Zr2Pd3Zn (P4mm, No. 99) was studied in r2SCAN, where its elastic constant C11 equals 178 GPa, its elastic constant C12 equals 149 GPa, its elastic constant C13 equals 110 GPa, its elastic constant C33 equals 262 GPa, its elastic constant C44 equals 51.9 GPa and its elastic constant C66 equals 97.0 GPa.

Ti6PdGe (Pm-3, No. 200) was studied in r2SCAN, where its Fermi-level DOS projected onto Ti 3d orbitals (per eV per Ti atom) equals 1.22, its Fermi-level DOS projected onto Pd 4d orbitals (per eV per Pd atom) equals 0.13, its Fermi-level DOS projected onto Ge 4s orbitals (per eV per Ge atom) equals 0.014 and its Fermi-level DOS projected onto Ge 4p orbitals (per eV per Ge atom) equals 0.18.

Within r2SCAN, Sr2Pd3Sb2 (C2/m, No. 12) is found to have a mean net atomic charge of Sr from Bader analysis of 1.38 e, a mean net atomic charge of Pd from Bader analysis of -0.64 e and a mean net atomic charge of Sb from Bader analysis of -0.42 e.

Within r2SCAN, HfZrTiAl (I-4m2) is found to have a magnitude of ms(Ti) with SOC of 0.34 μB.

YAgSnTe3 (P21/m) was studied in r2SCAN+rVV10, where its electron effective mass along a direction 9° from [001] equals 0.19 m0, its b-axis electron effective mass equals 0.48 m0 and its mn* at 9° to the bc-plane normal equals 1.2 m0.

Within r2SCAN+rVV10, Rb2Hg2Te2S (C2/m, No. 12) is found to have a ΔE(VB1–VB2) of 0.03 eV.

Sr3In2 (C2/c) was studied in r2SCAN, where its product of resistivity and electron mean free path along the least favourable axis equals 39.4 ×10⁻¹⁶ Ω m².

Within r2SCAN+rVV10, Cs3AcU2Se6 (C2/m) is found to have an average volume of cesium atoms by Bader partitioning of 39.0 Å³, an average volume of actinium atoms by Bader partitioning of 26.2 Å³, an average volume of uranium atoms by Bader partitioning of 23.4 Å³ and an average volume of selenium atoms by Bader partitioning of 39.4 Å³.

CaLaP (I4/mmm, No. 139) was studied in r2SCAN+rVV10, where its heat of formation equals -1.11 eV per atom.

Within HSE06, LaCuSi (I41md, No. 109) is found to have a calculated E_gap of 0.00 eV.

TiMnB3 (Cmcm) was studied in r2SCAN, where its average volume of titanium atoms by Bader partitioning equals 8.0 Å³, its average volume of manganese atoms by Bader partitioning equals 9.5 Å³ and its average volume of boron atoms by Bader partitioning equals 8.4 Å³.

Mg3CuGe2 (Pnma, No. 62) was studied in r2SCAN, where its cell volume per atom equals 18.8 Å3/atom.

K3TlCl4 (I4/mmm, No. 139) was studied in r2SCAN+rVV10, where its basal-plane hole effective mass equals 0.39 m0 and its c-axis hole effective mass equals 32 m0.

Within r2SCAN, ordered Ge0.0625Si0.9375 (P1, No. 1) is found to have a mean net atomic charge of Ge from Bader analysis of -0.39 e and a mean net atomic charge of Si from Bader analysis of 0.03 e.

Within r2SCAN, Tl2CuF8 (C2/m, No. 12) is found to have an energy above the convex hull of 20 meV per atom, an E_coh per atom of 3.31 eV per atom, a ρ of 7.19 g/cc and a formation energy with SOC of -1.913 eV per atom.

Sc5Re24 (I-43m, No. 217) was studied in r2SCAN, where its elastic constant C11 equals 510 GPa, its elastic constant C12 equals 196 GPa and its elastic constant C44 equals 93.6 GPa.

Within r2SCAN+rVV10, MnIrSe4 (P2/m, No. 10) is found to have a Mn 3d PDOS per atom integrated over occupied states of 5.3, a DOS-weighted average of E − EF over occupied Mn 3d states of -3.41 eV, an Ir 5d PDOS per atom integrated over occupied states of 7.6, a DOS-weighted average of E − EF over occupied Ir 5d states of -2.89 eV, a Se 4p PDOS per atom integrated over occupied states of 4.4 and a DOS-weighted average of E − EF over occupied Se 4p states of -3.41 eV.

Within r2SCAN, TaPt3 (P21/m, No. 11) is found to have an unscreened Drude plasma frequency ħω_p of 2.68 eV, a lowest of the three principal unscreened plasma energies of 2.05 eV, a solar absorptance αs (opaque) of 45 %, a T_lum (film thickness 10 nm) of 18 %, a width of the hyperbolic region of 0.00 eV and an avg. Im ε_inter for λ from 800 to 2500 nm of 35.

Zr7Ag (Fm-3m, No. 225) was studied in r2SCAN, where its heat of formation equals 0.11 eV per atom.

Ba2InGaO5 (Imma, No. 74) was studied in r2SCAN shifted to the HSE06 gap, where its refractive index in the long-wavelength limit equals 1.94, its high-frequency dielectric constant equals 3.76, its refractive index at 589 nm equals 1.98, its birefringence Δn at long wavelengths equals 0.024, its birefringence Δn at 589 nm equals 0.024 and its V-number equals 29.

La2MgIr3Sb4 (P-4m2, No. 115) was studied in r2SCAN, where its Mg quadrupolar coupling constant CQ (absolute value) equals 2.46 MHz and its highest-frequency Mg NQR line equals 0.737 MHz.

Within r2SCAN, Hg2(HF2)F4 (C2/m) is found to have an intraband plasma frequency of 2.38 eV, an rms electron group velocity at EF of 3.59 ×10⁵ m/s, a ρλ of 36.2 ×10⁻¹⁶ Ω m², a minimum plasma energy ħω_p of 0.23 eV, a maximum plasma energy ħω_p of 3.80 eV and an electrical resistivity times electron mean free path (ρ·λ) for transport along the best axis of 15.4 ×10⁻¹⁶ Ω m².

Ac3NpN4 (Pmn21) was studied in r2SCAN, where its cell volume per atom equals 23.2 Å3/atom.

Within r2SCAN, Rb2CrPu3O12 (C2/m, No. 12) is found to have an effective DOS Nv (T = 300 K) of 1.4e+20 per cm³, an energy offset ΔE to the next same-spin valence band of 0.05 eV and a ΔE to VB top of opposite spin of 0.86 eV.

99Ru Mössbauer spectroscopy of LaRuPN (P4/nmm, No. 129) was studied in r2SCAN, where its Ru IS vs. Ru metal equals -0.35 mm/s, its quadrupole coupling eQV_zz at the Ru site equals 0.27 mm/s, its Vzz at the Ru nucleus equals 3.53 ×10²¹ V/m² and its (Vxx − Vyy)/Vzz at the Ru site equals 0.00.

CsTa4S8 (R-3m, No. 166) was studied in r2SCAN+rVV10, where its CIELAB lightness L* equals 66, its redness (a*) equals 2, its CIELAB b* equals 39 and its chroma in the CIE L*a*b* colour space equals 39.

C6H5Ag2ClO5S (P21/c, No. 14) was studied in r2SCAN+rVV10, where its c-axis hole effective mass equals 1.5 m0 and its hole mass along the b-axis equals 2.8 m0.

Within r2SCAN, Sc2NiSn2 (C2/m, No. 12) is found to have an avg. Im ε_inter for λ from 800 to 2500 nm of 27.

Within r2SCAN+rVV10, C12H6F2N2O4Zn (Fdd2) is found to have a heat of formation of -0.48 eV per atom.

Cs2KAmCl6 (Fm-3m) was studied in r2SCAN+rVV10, where its effective DOS Nv (T = 300 K) equals 1e+21 per cm³, its energy offset ΔE to the next same-spin valence band equals 0.00 eV and its ΔE to VB top of opposite spin equals 1.81 eV.

Within r2SCAN, MoMnP (Pnma, No. 62) is found to have a mean net atomic charge of Mo from Bader analysis of 0.72 e, a mean net atomic charge of Mn from Bader analysis of 0.47 e and a mean net atomic charge of P from Bader analysis of -1.19 e.

Within r2SCAN, In3Ga3Sn (R-3, No. 148) is found to have a heat of formation of 0.11 eV per atom.